First-principles data

crystal & symmetry & system & method & D(E) averaged from about 0.2 eV below to about 0.2 eV above E_F [states/eV per atom] \\
\hline
CeZnCuO4 & I4mm & on the lattice of CeCdCuO4 & r2SCAN meta-GGA & 0.149 \\